Computed values

At the r2SCAN+SOC level, conduction electrons in Ba<sub>3</sub>SrSb<sub>2</sub>O<sub>9</sub> (space group P-1) shows a Seebeck coefficient at 300 K (doping 1e+18 per cm³) of -387 μV/K, a Seebeck coefficient at 300 K (doping 1e+19 per cm³) of -199 μV/K and a Seebeck coefficient at 300 K (doping 1e+20 per cm³) of -65 μV/K. At the HSE06+SOC level, holes in Zn4OS3 (space group P-43m) shows a Seebeck coefficient at 300 K (doping 1e+18 per cm³) of 601 μV/K, a Seebeck coefficient at 300 K (doping 1e+19 per cm³) of 405 μV/K, a Seebeck coefficient at 300 K (doping 1e+20 per cm³) of 222 μV/K and a Seebeck coefficient at 300 K (doping 1e+21 per cm³) of 87 μV/K.